Sc2MoSi2 (P4/mbm), (100) facet, film thickness 10.0 Å | r²SCAN+SOC | work function 3.70 eV
AuHgS (C2/m), (001) facet, film thickness 6.5 Å | EV93 | work function 4.24 eV
TaNbAgS4 (P3m1), two-dimensional crystal, 1 monolayer | HSE06+D3(BJ) (remark: doubtful) | work function 6.02 eV
Cu2Al3 (P-3m1), (11-20) facet, film thickness 4.1 Å | hybrid DFT (HSE06) (remark: doubtful) | work function 4.45 eV
Sr8Ag (I4/mmm), (001) facet, film thickness 8.8 Å | WC | work function 1.08 eV
Mg3Ga, (111)-oriented slab, roughly 12 Å in thickness, outermost Ga sites occupied by Y | HISS | work function 2.86 eV
Ni2PTe2 (P63/mmc), two-dimensional crystal, 3-layer | OFR2 | work function 4.38 eV
LaPdZnGa2 (I-4m2), (100) facet, film thickness 6.5 Å | DFT (r2SCAN) | work function 3.66 eV